Computed values

Task: estimate the DFT-r2SCAN result for Cu₂O₃Sr [Cmmm].
Answer: Sr a-axis RMS displacement at 298 K 0.075 angstrom, Sr rms displacement from equilibrium along b, ⟨u_b²⟩^(1/2), at 298 K 0.087 angstrom, root-mean-square displacement of strontium along the c axis at 298 K 0.081 angstrom, Cu a-axis RMS displacement at 298 K 0.062 angstrom, Cu rms displacement from equilibrium along b, ⟨u_b²⟩^(1/2), at 298 K 0.062 angstrom and root-mean-square displacement of copper along the c axis at 298 K 0.105 angstrom